DFT results

Ba₂LuCuO₄ in P4/mmm was studied in r2SCAN, where its high-frequency dielectric constant ε∞ equals 4.26, its frequency of the lowest-lying optic mode at the zone centre equals 52 cm-1, its frequency of the highest optical mode at the Γ point (LO–TO splitting included) equals 741 cm-1 and its average frequency ω_avg of the polar lattice vibrations equals 78 cm-1. KLaS2 in R-3m was studied in r2SCAN, where its high-frequency dielectric constant ε∞ equals 4.35, its frequency of the lowest-lying optic mode at the zone centre equals 96 cm-1, its frequency of the highest optical mode at the Γ point (LO–TO splitting included) equals 290 cm-1, its Δn(0) equals 1.04 and its wavenumber of the lowest infrared-active vibration equals 150 cm-1. bismuth orthoborate in R3 was studied in HSE06, where its high-frequency dielectric constant ε∞ equals 3.81, its frequency of the lowest-lying optic mode at the zone centre equals 125 cm-1 and its frequency of the highest optical mode at the Γ point (LO–TO splitting included) equals 1372 cm-1. Within r2SCAN, sodium tetrafluoroaurate in P4/mcc is found to have a high-frequency dielectric constant ε∞ of 2.54, a minimum optical vibrational frequency of 32 cm-1, a frequency of the highest optical mode at the Γ point (LO–TO splitting included) of 647 cm-1 and an in-phase vibration frequency of Na and its periodic replicas of 162 cm-1. Na₂PdS₂ in Cmc2₁ was studied in r2SCAN, where its high-frequency dielectric constant ε∞ equals 6.13. delta-zinc chloride was studied in r2SCAN, where its high-frequency dielectric constant ε∞ equals 2.98. ReSeS in F-43m was studied in r2SCAN, where its high-frequency dielectric constant ε∞ equals 13.36, its frequency of the lowest-lying optic mode at the zone centre equals 101 cm-1, its frequency of the highest optical mode at the Γ point (LO–TO splitting included) equals 473 cm-1 and its 1/ε∞ − 1/ε_0 equals 0.0013. Within r2SCAN, Na₅Li₄Ta₃S₁₂ in P2/c is found to have a high-frequency dielectric constant ε∞ of 5.76, a frequency of the lowest-lying optic mode at the zone centre of 39 cm-1, a frequency of the highest optical mode at the Γ point (LO–TO splitting included) of 419 cm-1 and an average frequency ω_avg of the polar lattice vibrations of 128 cm-1. Within r2SCAN, NaInTe2 in R-3m is found to have a high-frequency dielectric constant ε∞ of 8.75. Within r2SCAN, ThZnPN in P4/nmm is found to have a high-frequency dielectric constant ε∞ of 10.48, a frequency of the lowest-lying optic mode at the zone centre of 50 cm-1, a frequency of the highest optical mode at the Γ point (LO–TO splitting included) of 633 cm-1 and an average frequency ω_avg of the polar lattice vibrations of 87 cm-1. GaSiO2(PO4) in P1 was studied in r2SCAN, where its high-frequency dielectric constant ε∞ equals 2.53, its frequency of the lowest-lying optic mode at the zone centre equals 117 cm-1 and its frequency of the highest optical mode at the Γ point (LO–TO splitting included) equals 1241 cm-1. Cs₂KAsO₄ in Imm2 was studied in r2SCAN, where its high-frequency dielectric constant ε∞ equals 2.57, its frequency of the lowest-lying optic mode at the zone centre equals 39 cm-1, its frequency of the highest optical mode at the Γ point (LO–TO splitting included) equals 831 cm-1, its average frequency ω_avg of the polar lattice vibrations equals 106 cm-1 and its ionic contribution to the static dielectric constant equals 4.5. In the lab, Bi2Te3 (R-3m) shows an electronic permittivity of 85 (in the basal plane). rhombohedral bismuth telluride was studied in r2SCAN, where its high-frequency dielectric constant ε∞ equals 24.24. Within r2SCAN, cesium tungstate in R3m is found to have a high-frequency dielectric constant ε∞ of 2.22, a frequency of the lowest-lying optic mode at the zone centre of -35 cm-1 and a frequency of the highest optical mode at the Γ point (LO–TO splitting included) of 941 cm-1. Li₃ICl₆ in P1̄ was studied in r2SCAN, where its high-frequency dielectric constant ε∞ equals 3.20. Tl₂ZnTe₂ in Ibam was studied in r2SCAN, where its high-frequency dielectric constant ε∞ equals 10.69. Within r2SCAN, RbNi₂Se₃ in R3̄m is found to have a high-frequency dielectric constant ε∞ of 12.69. Within HSE06, fergusonite yttrium niobate is found to have a high-frequency dielectric constant ε∞ of 4.22, a frequency of the lowest-lying optic mode at the zone centre of 133 cm-1 and a frequency of the highest optical mode at the Γ point (LO–TO splitting included) of 863 cm-1. bismuth oxysulfide in Cmce was studied in r2SCAN, where its high-frequency dielectric constant ε∞ equals 9.58. Within r2SCAN, defect chalcopyrite CdAl2Te4 in I-4 is found to have a high-frequency dielectric constant ε∞ of 7.16. LiCoO2 in R3m was studied in r2SCAN+U, where its high-frequency dielectric constant ε∞ equals 5.20, its minimum optical vibrational frequency equals 184 cm-1, its frequency of the highest optical mode at the Γ point (LO–TO splitting included) equals 710 cm-1 and its in-phase vibration frequency of Li and its periodic replicas equals 311 cm-1. Within r2SCAN, MgTlSb in Pnma is found to have a high-frequency dielectric constant ε∞ of 19.76. Cs2W3O9(TeO3) in P63 was studied in r2SCAN, where its high-frequency dielectric constant ε∞ equals 4.09, its frequency of the lowest-lying optic mode at the zone centre equals 27 cm-1, its frequency of the highest optical mode at the Γ point (LO–TO splitting included) equals 971 cm-1 and its average frequency ω_avg of the polar lattice vibrations equals 107 cm-1. Within r2SCAN, KLaO2 in R-3m is found to have a high-frequency dielectric constant ε∞ of 3.47, a minimum optical vibrational frequency of 90 cm-1 and a maximum phonon frequency ω_max of 490 cm-1. Within r2SCAN, Ag₃CuS₂ in I4₁/amd is found to have a high-frequency dielectric constant ε∞ of 9.86, a frequency of the lowest-lying optic mode at the zone centre of -25 cm-1 and a frequency of the highest optical mode at the Γ point (LO–TO splitting included) of 380 cm-1. Within HSE06, CaZnSi in F-43m is found to have a high-frequency dielectric constant ε∞ of 13.13, a frequency of the lowest-lying optic mode at the zone centre of 157 cm-1 and a frequency of the highest optical mode at the Γ point (LO–TO splitting included) of 335 cm-1. Within r2SCAN, LiGaTiO₄ in Imma is found to have a high-frequency dielectric constant ε∞ of 4.56, a minimum optical vibrational frequency of 82 cm-1, a frequency of the highest optical mode at the Γ point (LO–TO splitting included) of 851 cm-1 and an in-phase vibration frequency of Li and its periodic replicas of 406 cm-1. Within r2SCAN, ordered Na₁.₅Li₀.₅BeF₄ in C2/c is found to have a high-frequency dielectric constant ε∞ of 1.85, a minimum optical vibrational frequency of 63 cm-1, a frequency of the highest optical mode at the Γ point (LO–TO splitting included) of 983 cm-1 and a 1/ε∞ − 1/ε_0 of 0.419. Within r2SCAN, KCuHfS₃ in Cmcm is found to have a high-frequency dielectric constant ε∞ of 6.53, a frequency of the lowest-lying optic mode at the zone centre of 55 cm-1 and a frequency of the highest optical mode at the Γ point (LO–TO splitting included) of 344 cm-1. Rb4Ba5W7O28 in P2 was studied in r2SCAN, where its high-frequency dielectric constant ε∞ equals 2.91, its frequency of the lowest-lying optic mode at the zone centre equals 18 cm-1 and its frequency of the highest optical mode at the Γ point (LO–TO splitting included) equals 964 cm-1. barium molybdate in I4₁/amd was studied in r2SCAN, where its high-frequency dielectric constant ε∞ equals 2.99, its frequency of the lowest-lying optic mode at the zone centre equals 56 cm-1 and its frequency of the highest optical mode at the Γ point (LO–TO splitting included) equals 927 cm-1. K₂BaW₂O₈ in R3̄m was studied in r2SCAN, where its high-frequency dielectric constant ε∞ equals 2.85, its frequency of the lowest-lying optic mode at the zone centre equals -25 cm-1 and its frequency of the highest optical mode at the Γ point (LO–TO splitting included) equals 952 cm-1.